Simulation summary

Compound; Space group; System; Functional; Remark; Result
C16H13NO4; P-1; -; r2SCAN+rVV10; -; "number of 2p electrons per nitrogen atom in filled states 1.8; DOS-weighted average of E − E_VBM over occupied N 2p states -8.35 eV"
schafarzikite (FeSb2O4); -; 121Sb Mössbauer spectrum; DFT-r2SCAN; -; "antimony isomer shift referenced to InSb -2.57 mm/s; antimony nuclear quadrupole coupling e²Qq 16.36 mm/s; antimony electric field gradient (V_zz) -37.3 ×10²¹ V/m²; electric field gradient asymmetry η at the antimony nucleus 0.12"
Cs2RbCeF6; P21/c; -; r2SCAN+U; -; magnetic polarization J 0.049 T
BaCr4S7; P21/c; -; DFT-r2SCAN; -; elastic constant C46 -2.4 GPa
Mg16WAl12; R3m; -; DFT-r2SCAN; -; ρλ along the worst axis 32.4 ×10⁻¹⁶ Ω m²
CsKTl2Cl8; I-4; -; r2SCAN+rVV10; -; "unsigned quadrupole coupling constant (QCC) of K 0.246 MHz; highest nuclear quadrupole resonance frequency of potassium 0.123 MHz"
C6H6KLiO7; P-1; -; DFT-HSE06; -; "theoretical minimum direct energy gap 6.32 eV; theoretical band gap with SOC 6.29 eV"
Y3Mg3Pd2Al; P-62m; -; DFT-r2SCAN; -; "CIE 1976 lightness 83; CIE a* -4; b* value 7; C* 8"
C24H20BrNO3; P1; -; r2SCAN+rVV10; -; "number of 2p electrons per nitrogen atom in filled states 3.5; DOS-weighted average of E − E_VBM over occupied N 2p states -4.98 eV; number of 4p electrons per bromine atom in filled states 5.0; DOS-weighted average of E − E_VBM over occupied Br 4p states -1.94 eV"
strontium zinc oxide; I-42d; -; r2SCAN shifted to the HSE06 gap; -; "refractive index n (λ → ∞) 1.89; high-frequency dielectric constant ε_∞ 3.57; index of refraction at 589 nm 1.93; long-wavelength refractive-index anisotropy 0.071; Δn at 589 nm 0.070; ν_d 31"
RaCa2In6O12; P-6; -; DFT-HSE06; -; theoretical energy gap 3.52 eV
Y5Sc3S8; R-3m; -; DFT-r2SCAN; metallic, and in good metals electrons carry most of the heat; "bulk modulus divided by modulus of rigidity 2.02; speed of longitudinal sound waves 6.20 km s⁻¹; speed of sound (transverse waves) 3.39 km s⁻¹; mean acoustic wave velocity 3.78 km s⁻¹; T_Debye 415 K; minimum lattice thermal conductivity 0.98 W/mK"
La2ZnAl3; P63/mmc; -; DFT-r2SCAN; -; "number of 5d electrons per lanthanum atom in filled states 2.5; La 5d-band center vs. E_F (occupied states) -2.04 eV; number of 4f electrons per lanthanum atom in filled states 0.2; La 4f-band center vs. E_F (occupied states) -1.36 eV; number of 3d electrons per zinc atom in filled states 9.9; Zn 3d-band center vs. E_F (occupied states) -7.40 eV"
potassium hexachlorotungstate(V); C2/c; -; r2SCAN+U+rVV10; -; "density-of-states mass of conduction electrons 3.3 m₀; effective density of states in the conduction band at 300 K 1.5e+20 cm⁻³; separation between the lowest conduction band and the next one of the same spin 0.12 eV; effective mass of a hole (m*_h) 15 m₀; density-of-states mass m_d* for holes 13 m₀; N_v at 300 K 1.2e+21 cm⁻³"
LaSc2Cu2Ga2; R-3m; -; DFT-r2SCAN; -; "ħω_p 2.15 eV; r.m.s. Fermi speed 3.32 ×10⁵ m/s; ρ·λ 36.9 ×10⁻¹⁶ Ω m²; minimum plasma energy ħω_p 2.10 eV; largest principal value of ω_p 2.25 eV; ρλ product along the best axis 36.5 ×10⁻¹⁶ Ω m²"
Sr2Pt4ZnAs3; P-4m2; -; DFT-r2SCAN; -; mass per unit volume 10.5 g/cm^3
V11Fe; Immm; -; DFT-r2SCAN; -; total magnetic moment per atom 0.19 μB per atom
SrCa2LaAg4; R-3m; -; DFT-r2SCAN; -; "electric field gradient asymmetry η at the lanthanum nucleus 0.00; unsigned quadrupole coupling constant (QCC) of La 6.53 MHz; highest nuclear quadrupole resonance frequency of lanthanum 1.40 MHz"
RbCeMgBr6; P-31c; -; DFT-HSE06; -; theoretical minimum direct energy gap 4.81 eV
NbCoRuAl; F-43m; -; DFT-r2SCAN; -; maximum local spin magnetic moment μ_spin within a sphere 1.41 Bohr magnetons
zinc selenate; I-4; -; DFT-r2SCAN; -; "rigidity modulus 7.7 GPa; Young modulus 20.1 GPa; ν 0.31; mass per unit volume 3.45 g/cm^3; bulk modulus 17.4 GPa; universal anisotropy index (5G_V/G_R + K_V/K_R − 6) 1.9"
Mg2Pt4In3; Cmce; -; DFT-r2SCAN; -; "NN Pt–In separation 2.65 Å; NN Mg–Pt separation 2.74 Å"
Tl2TeI4Cl2; C2/m; -; DFT-HSE06; -; "theoretical minimum direct energy gap 2.30 eV; theoretical band gap with SOC 1.93 eV; theoretical min. direct gap (incl. SOC) 2.08 eV"
Mn2TaSi; Fm-3m; -; DFT-r2SCAN; -; "DOS(E_F) (with SOC) 0.66 per eV per atom; cohesive energy including spin-orbit coupling 4.92 eV atom⁻¹"